Computed values

According to r2SCAN, SnCa2GeS4 [P2/m] has a lowest zone-center optical phonon frequency (negative if imaginary) of -83.29 1/cm.
According to HSE12s+SOC, ZrLi2P2 [P-3m1] has a lowest zone-center optical phonon frequency (negative if imaginary) of 166.2 1/cm.
According to r2SCAN, BiPbO2F [P21/m] (+1.5% uniaxial strain along [001]) has a lowest zone-center optical phonon frequency (negative if imaginary) of 46.73 1/cm, a relative permittivity εr (electronic contribution, averaged over directions) of 4.607 and a static refractive index n(0) averaged over directions of 2.146.
At the SevenNet-l3i5 (machine-learned potential) level, Cd5OTe4 [I-4m2] shows a lowest zone-center optical phonon frequency (negative if imaginary) of 27.46 1/cm.
At the PBEsol level, chalcopyrite silver indium ditelluride shows a lowest zone-center optical phonon frequency (negative if imaginary) of 30.56 1/cm.
At the MACE-MPA-0 (machine-learned potential) level, ZnIr2Sn2 [P-3m1] (on the lattice of MgIr2Sn2) shows a lowest zone-center optical phonon frequency (negative if imaginary) of 68.05 1/cm.
At the r2SCAN level, Mo2WTa3 [P4/mmm] shows a lowest zone-center optical phonon frequency (negative if imaginary) of 65.11 1/cm.
According to PBEsol, AlZr2Mg [P4/mmm] has a lowest zone-center optical phonon frequency (negative if imaginary) of 159.6 1/cm, a phonon-induced electrical resistivity parallel to the basal plane at 300 K of 23.63 micro-ohm cm, a phonon-limited resistivity along the c axis at 300 K of 46.84 micro-ohm cm, an EPC constant λ of 0.476 and an electronic mean free path ℓ at 300 K of 4.435 nm.